Task: estimate the r2SCAN+rVV10 result for bilayer NbOI2 (remark: this method failed a lab check: normal stiffness).
Answer: perpendicular interlayer spring constant per unit area (k_⊥) 39.1 GPa/nm